Simulation summary

Cs3Rb2CuSbAs (R3m)
functional: HLE17
m_e*: 0.24 m₀

C10H10I2CdN6O2 (P-1)
functional: r2SCAN+D3(BJ)
remark: doubtful
m_e*: 4.80 m₀

C6H2Br2N2O (P212121), at 1 GPa
functional: SOGGA11
m_e*: 5.07 m₀

XeF2 (I4/mmm), +1.5% strain applied along the [001] axis
functional: r2SCAN+rVV10
m_e*: 1.72 m₀

BeZn2Se2Te (P3m1), (10-10)-plane biaxial strain: +0.75%
functional: PBEsol
m_e*: 0.12 m₀

Zn2SiO4 (I-42d), -3% uniaxial strain along [001]
functional: PBEsol
m_e*: 0.33 m₀

BaLaPSe (R3m)
functional: HSE06
m_e*: 0.35 m₀

InSeBr (P2_1/m)
functional: rev-vdW-DF2
m_e*: 0.17 m₀

Ca3SeO6 (R-3)
functional: TASK
m_e*: 1.07 m₀

cooperite (PtS), (001)-plane biaxial strain: -0.75%
functional: LDA
m_e*: 1.09 m₀

In2Al5P3As4 (R3m), at 4 GPa
functional: r2SCAN
m_e*: 0.33 m₀

ZnO (P3m1), +3.6% biaxial strain in the (0001) plane
functional: r2SCAN+D3(BJ)
m_e*: 0.18 m₀
experimental value: unstrained ZnO (phase not stated): electron mass = 0.275 m_e (6 K, cyclotron resonance)

ScAgSe2 (P-3m1), (10-10)-plane biaxial strain: +1.5%
functional: mBJ
m_e*: 0.66 m₀

TiGeO4 (I-4), -0.75% biaxial strain in the (001) plane
functional: PBEsol
m_e*: 1.94 m₀

B3 BeS, (111)-plane biaxial strain: -0.75%
functional: mBJ
m_e*: 0.40 m₀

Cd5Mg2Te7 (R3m)
functional: r2SCAN
m_e*: 0.12 m₀

ZnPb4S4Se (P1)
functional: r2SCAN
remark: doubtful
m_e*: 0.27 m₀

PbSi5Ge6 (C222)
functional: r2SCAN
m_e*: 0.27 m₀

Cs4Se2TeS3 (Cc), P1 atomic arrangement with 62% mixed pairs
functional: r2SCAN
m_e*: 0.61 m₀

BaSrZrS4 (I4mm)
functional: PBEsol
remark: doubtful
m_e*: 0.23 m₀

C6H14F2N2O10Sn2 (P-1), at 1 GPa
functional: TASK
remark: doubtful
m_e*: 3.35 m₀

CaZrIrAl (F-43m)
functional: mTASK
m_e*: 0.30 m₀

ZnGeF6 (P-31c)
functional: AM05
m_e*: 0.50 m₀

GdY3Lu4O12 (Pm)
functional: HISS
m_e*: 0.48 m₀

Zn2AlPN4 (I-4)
functional: v2-sregTM
m_e*: 0.34 m₀

SiCl2F3I (Cmce), 1 GPa
functional: rVV10
m_e*: 1.25 m₀

SiH8 (I-4m2), 0.5 GPa
functional: rev-vdW-DF2
remark: doubtful
m_e*: 0.79 m₀

C3H3BrN2O3 (P2_1/m), +1% biaxial (001) strain at constant perpendicular cell length
functional: rVV10
m_e*: 4.43 m₀

ZnHgSSe (P3m1), -4.5% biaxial (10-10) strain at constant perpendicular cell length
functional: PBEsol
m_e*: 0.06 m₀

Ag2CdSiS4 (I-42m)
functional: PBEsol
m_e*: 0.17 m₀

In2SeS (Cm)
functional: SCAN
m_e*: 0.28 m₀

Ba2SnTe3 (C2/c), +0.75% biaxial strain in the (001) plane
functional: AM05
m_e*: 0.31 m₀